Compound	Space group	Theory	Result	measured
O4 Pa1 Rb1 V1	Imma	r2SCAN+U	magnetization M 0.00 μ_B/atom	-
C₆H₁₄Mn₂N₂O₁₀P₂	P2₁/c	r2SCAN+rVV10	average atomic basin volume of nitrogen from Bader analysis 10.4 Å^3; average atomic basin volume of hydrogen from Bader analysis 5.4 Å^3; average atomic basin volume of manganese from Bader analysis 10.2 Å^3; average atomic basin volume of carbon from Bader analysis 6.8 Å^3; average atomic basin volume of phosphorus from Bader analysis 3.7 Å^3; average atomic basin volume of oxygen from Bader analysis 15.9 Å^3	-
Ag3 Cl6 Yb1	P-1	r2SCAN+rVV10	effective mass of holes at an angle of 12° to [11−1] 2.8 m_e; effective mass of holes at an angle of 25° to [1−10] 4.4 m_e; hole effective mass at 20° from the normal to the ab plane 7.5 m_e	-
Mg1 Pt1 Zn3	Cmcm	r2SCAN	ρλ along the worst axis 14.9 ×10⁻¹⁶ Ω m²	-
Pd1 Pt2	I4/mmm	r2SCAN	ε1 at 633 nm -24; dielectric loss factor ε″ at 633 nm wavelength 21	-
Ga1 H2 Na3 O9 P2	C2/m	r2SCAN	mh* (∥ b) 27 m_e; hole effective mass at 8° from the normal to the ab plane 35 m_e	-
YCo4B	P6/mmm	r2SCAN	R(450 nm) 53 %; R(550 nm) 58 %; R(633 nm) 62 %; R(650 nm) 62 %	-
Ga5 Ru6 Zr1	Cmmm	r2SCAN	single-crystal elastic constant C11 345 GPa; single-crystal elastic constant C12 137 GPa; single-crystal elastic constant C13 158 GPa; single-crystal elastic constant C22 358 GPa; single-crystal elastic constant C23 159 GPa; single-crystal elastic constant C33 333 GPa	-
Sc1 Si1 Zn1	P6₃/mmc	r2SCAN	electric field gradient Vzz at Sc -1.33 ×10²¹ V/m²; quadrupole asymmetry parameter for scandium 0.00; Sc quadrupolar coupling magnitude 7.10 MHz; highest Sc NQR frequency 1.52 MHz; electric field gradient Vzz at Zn 4.89 ×10²¹ V/m²; quadrupole asymmetry parameter for zinc 0.00	-
Cu2 Rb2 S4 Ti1	P4₂/mcm	r2SCAN	Cu quadrupolar coupling magnitude 9.59 MHz; highest Cu NQR frequency 4.91 MHz; electric field gradient Vzz at Ti 1.31 ×10²¹ V/m²; quadrupole asymmetry parameter for titanium 0.00; Ti quadrupolar coupling magnitude 7.83 MHz; highest Ti NQR frequency 1.68 MHz	-
B2 Nb1 O6 Rb1	Pmn2₁	r2SCAN shifted to the HSE06 gap	static refractive index n(0) 1.76; ε∞ 3.10; index of refraction at 589 nm 1.79; zero-frequency electronic birefringence Δn(0) 0.027; birefringence (λ = 589 nm) 0.031; Abbe coefficient 33	B2 Nb1 O6 Rb1 (phase not stated): refractive index = 1.777 (at 589 nm, middle principal value)
O6 Sb1 Sr1 Te1	P-31c	HSE06	highest Te on-site moment magnitude within atom-centered spheres 0.14 μB; highest O on-site moment magnitude within atom-centered spheres 0.11 μB	-
Al2 La1 Sc1	P4/mmm	r2SCAN	La 5d contribution to N(EF) in states per eV per La atom 0.61; La 4f contribution to N(EF) in states per eV per La atom 0.12; Sc 3d contribution to N(EF) in states per eV per Sc atom 0.49; Al 3p contribution to N(EF) in states per eV per Al atom 0.24	-
Ti4NiAl11	P4mm	r2SCAN	Ti 3d contribution to N(EF) in states per eV per Ti atom 0.77; Ni 3d contribution to N(EF) in states per eV per Ni atom 0.42; Al 3p contribution to N(EF) in states per eV per Al atom 0.10	-
Cl8 Mn1 Na3 Tl3	R-3m	r2SCAN+U+rVV10	magnetization M 0.00 μ_B/atom	-
Ba1 La1 Sn2	Cmcm	r2SCAN	total DOS at the Fermi energy calculated with SOC 0.48 per eV per atom	-
C1 Ca1 Cl2 Eu1 N2	Cm	r2SCAN	computed minimum direct band gap 1.34 eV	-
Au1 Ga1 Te4 Zn2	I-42m	r2SCAN+SOC	depth of the split-off band below the valence-band maximum 0.61 eV; energy separation of the spin-split valence bands 0.00 meV; valence-band spin-splitting coefficient α 0.08 eV Å; spin-orbit-induced spin splitting in the conduction band 0.00 meV; conduction-band spin-splitting coefficient α 0.34 eV Å	-
Ca2Cu2Ga3	C2/m	r2SCAN	width of the photon-energy range with hyperbolic dispersion 0.00 eV; average interband contribution to Im(ε) in the 800–2500 nm range 34	-
VOF2	Cc	r2SCAN+U	magnetization M 0.00 μ_B/atom	-
Ga2 Ir1 Zr2	P4/mbm	r2SCAN	R(450 nm) 50 %; R(550 nm) 47 %; R(633 nm) 47 %; R(650 nm) 48 %	-
YScGe2	Amm2	r2SCAN	NN Ge–Ge separation 2.64 Å; shortest Y–Ge bond length 2.86 Å; shortest Sc–Ge bond length 2.89 Å	-
Bi2 Ca1 In1 O6	R3	r2SCAN	occupation n_6s per Bi atom 1.6; centroid of the occupied Bi 6s PDOS (E_VBM = 0) -8.92 eV; occupation n_6p per Bi atom 1.3; centroid of the occupied Bi 6p PDOS (E_VBM = 0) -4.30 eV; occupation n_5s per In atom 0.6; centroid of the occupied In 5s PDOS (E_VBM = 0) -5.63 eV	-
Cu1 Ga1 O3 S1 Sr2	P4/nmm	GW (G0W0@r2SCAN)	QP renormalization factor Z_VBM 0.74; quasi-particle pole strength at the conduction band bottom 0.82	-